Simulation summary

CdMn$_{2}$ZrO$_{6}$ (R3, No. 146) | MACE-MPA-0 (machine-learned potential) | V/N: 12.1 Å3/atom
Pb2ZnSSe2 (Imm2) | DFT-PBEsol | V/N: 24.0 Å3/atom